First-principles data

We ran PET-OMat-S (machine-learned potential) on BaCaZnIn (F-43m) and found that its average volume per atom is 32 A^3/atom.
When Sb substituting for Bi in Au7Bi (Fm-3m) (1 in 4) is calculated with HSE06, the density of electronic states g(E) within roughly 0.4 eV on either side of the Fermi level is 0.266 states/eV per atom.
We ran LDA on Na substituting for Ca in Ca2PdAl3 (P63/mmc) (1 in 12) (remark: doubtful: it includes the strain energy of another functional's geometry) and found that its substitutional energy is 1.0 eV.
We ran r2SCAN+D3(BJ) on the (100) facet of La$_4$In$_2$O (I4/mmm) (12.2 Å thick film) and found that its density of electronic states g(E) within roughly 0.2 eV on either side of the Fermi level is 0.842 states/eV per atom.